First-principles data

Formula & Space group & Case & Method & Remark & Result \\
\hline
chromium oxybromide & - & 2D form & DFT (PBEsol) & - & mean distance to the closest neighbouring atom 2.128 Å; separation of the outermost nuclei along the surface normal 5.320 Å; a 3.257 Å; b-axis lattice constant 3.835 Å; mean bond length between the Cr site and its 4 nearest neighbours 2.000 Å \\
indium antimonide & - & -1.2% strain applied along the [111] axis & PET-MAD-S 1.6 (machine-learned potential) & - & strain-induced change in total energy 0.986 meV atom⁻¹; uniaxial normal stress (compression negative) -0.802 GPa \\
PbGeO$_{4}$ & I4$_{1}$md & at the lattice parameters of PbSiO$_{4}$ & DFT (PBE) & doubtful: the gap is so narrow that the bands may be inverted & average electron effective mass 0.14 m_0 \\
yttrium scandium gallium nitride (YSc$_{4}$GaN$_{6}$) & Cm & (100) plane strained biaxially by +1%, remaining dimensions unchanged & DFT (r2SCAN) & - & average electron effective mass 0.31 m_0 \\
W$_{4}$SSe$_{7}$ & P3m1 & (0001) plane strained biaxially by -2.4% & PBE0@PBE & - & calculated smallest direct gap 2.735 eV \\
lithium tantalum niobium oxide (Li$_{2}$TaNbO$_{6}$) & R3 & - & DFT (r2SCAN) & - & hole effective mass (harmonic mean over directions) 1.914 m_0 \\
SrMgHfTiO6 & Pmm2 & - & r2SCANh & - & calculated electronic band gap 3.99 eV \\
monoclinic InSe & C2/m & +2.25% biaxial strain in the (010) plane & PBE+D3(BJ) & - & frequency of the lowest Γ-point optical mode (negative values denote imaginary frequencies) 51.39 cm^-1 \\